Calculated properties

Q: What does DFT-r2SCAN give for Ba4Ir3TaO12 [R-3m]?
A: The wavenumber of the most intense infrared band is 558 cm⁻¹, the integrated IR intensity (strongest peak) is 6223 km/mol, the sum of infrared (IR) band intensities is 23028 km/mol and the wavenumber of the highest-lying longitudinal polar phonon is 735 cm⁻¹.

Q: What does DFT-r2SCAN give for PbAs2O4 [P21/c]?
A: The wavenumber of the most intense infrared band is 601 cm⁻¹, the integrated IR intensity (strongest peak) is 1481 km/mol, the sum of infrared (IR) band intensities is 5113 km/mol and the wavenumber of the highest-lying longitudinal polar phonon is 782 cm⁻¹.

Q: What does DFT-r2SCAN give for triclinic NbBiO4?
A: The wavenumber of the most intense infrared band is 470 cm⁻¹, the integrated IR intensity (strongest peak) is 1000 km/mol, the sum of infrared (IR) band intensities is 10260 km/mol and the wavenumber of the highest-lying longitudinal polar phonon is 872 cm⁻¹.

Q: What does r2SCAN+rVV10 and r2SCAN give for HgBeTe2 [Pna21]?
A: The wavenumber of the most intense infrared band is 426 cm⁻¹, the integrated IR intensity (strongest peak) is 210 km/mol, the sum of infrared (IR) band intensities is 1031 km/mol and the wavenumber of the highest-lying longitudinal polar phonon is 465 cm⁻¹.

Q: What does DFT-r2SCAN give for GaAsO4 [C2221]?
A: The wavenumber of the most intense infrared band is 855 cm⁻¹, the integrated IR intensity (strongest peak) is 738 km/mol, the sum of infrared (IR) band intensities is 3236 km/mol and the wavenumber of the highest-lying longitudinal polar phonon is 967 cm⁻¹.

Q: What does DFT-r2SCAN give for the calcium aluminum rhodium oxide Ca2AlRhO5 [Cmc2_1, no. 36]?
A: The wavenumber of the most intense infrared band is 455 cm⁻¹, the integrated IR intensity (strongest peak) is 1296 km/mol, the sum of infrared (IR) band intensities is 6359 km/mol and the wavenumber of the highest-lying longitudinal polar phonon is 803 cm⁻¹.

Task: estimate the r2SCAN+U and HSE06 result for the calcium chromium oxide Ca2Cr2O5 [Ima2, no. 46].
Answer: wavenumber of the most intense infrared band 343 cm⁻¹, integrated IR intensity (strongest peak) 1205 km/mol, sum of infrared (IR) band intensities 7886 km/mol and wavenumber of the highest-lying longitudinal polar phonon 784 cm⁻¹

Task: estimate the r2SCAN and HSE06 result for RbNiC2N2Br [I4/mmm, no. 139].
Answer: wavenumber of the most intense infrared band 2196 cm⁻¹, integrated IR intensity (strongest peak) 416 km/mol, sum of infrared (IR) band intensities 772 km/mol and wavenumber of the highest-lying longitudinal polar phonon 2202 cm⁻¹